First-principles data

Task: estimate the HSE06 result for Cu4CoSn2S7 [C2, no. 5] (remark: not the ground state).
Answer: mean atomic volume 20 Å³/atom